Al1 In2 Zr1 in I4/mmm, No. 139, (100) slab, 8.2 Å film by HSE06 hybrid DFT -> calculated band gap 0.00 eV